Computed values

formula & system & functional & remark & largest cumulative energy rise from any state to a later one on the reaction and desorption pathway [eV] \\
\hline
Ru(0001) with 8.9×10¹⁴ F/cm² on its terrace & etch step *RuF3 + *F → RuF4(g) (the Ru is an adatom, and takes F from the terrace), 1.01 nm² cell & r²SCAN+rVV10 & not checked against measurements; the open-shell product is less sure; the path was followed in a higher electronic state & 3.48 \\